InGaSSe (No. 156), (0001) plane strained biaxially by +1.5% by PET-OMAD-S+D3(BJ) (machine-learned potential) → strain energy per atom 3.271 meV/atom, mean biaxial stress (tension positive) 1.465 GPa
BaSiF<sub>6</sub> (No. 225) by r2SCAN+D3(BJ) → formation energy -3.76 eV atom⁻¹; vs measured: BaSiF6 (R-3m): formation enthalpy = -705.6 kcal/mol (298 K)
MnGe<sub>2</sub>SeTe<sub>2</sub> (No. 156) by r2SCAN+rVV10 (remark: not the ground state) → average volume per atom 24.5 A^3/atom
tetragonal ZrO<sub>2</sub>, +2% [001] uniaxial strain by HSE → calculated lowest direct band-gap energy E<sub>dir</sub> 5.856 eV; vs measured: ZrO2 (tetragonal, P42/nmc): smallest direct gap = 5.87 eV (film, nanostructure, 5 nm layers in Al2O3 nanolaminate, Al2O3 absorption subtracted, optical transmission and reflection)